Within WC, a Zn-for-Ga substitution (Zn<sub>Ga</sub>) (next to 1 Ga and 3 Te) in a sheet of Ga<sub>2</sub>STe (sublattice concentration 1/18) (remark: doubtful) is found to have a work function φ of 4.9 eV.
Pb substituting for Sn in CaPd2Sn (space group P63/mmc) (1 in 8) was studied in r2SCAN, where its electronic DOS in a window of about ±0.4 eV centered on the Fermi energy equals 0.482 states/eV per atom.